We ran PBEsol ΔSCF on r2SCAN+rVV10 geometries on a surface Zr atom (bonded to 6 O, and to N of the adsorbate; 1.3 Å below the adsorbate-free surface's top heavy atom) beside intact adsorbed benzotriazole on hydroxylated monoclinic ZrO$_2$($\bar{1}$11) surface (4.5 bridging OH/nm²) (coverage 0.75 per nm²) (remark: its lab check passed, but had no case like this; at best metastable, as a reacted form is lower; a bond of the surface opens; less sure for a transition metal in a compound) and found that its Zr 3d5/2 chemical shift referenced to the substrate's own Zr 3d5/2 line is 0.21 eV.